First-principles data

According to r2SCAN+rVV10 with HSE06 band edges, I-42m Cu2HgSiTe4(110) on R3m Sb2TeSe2(0001) (remark: this method missed its lab check) has a conduction band offset of the film with respect to the substrate of 0.62 eV.